hollandite RbCr4O8: theory against experiment

### Curie temperature
| source | value | notes |
|---|---|---|
| r²SCAN | 547 K | calculated |
| lab | 295 K | - |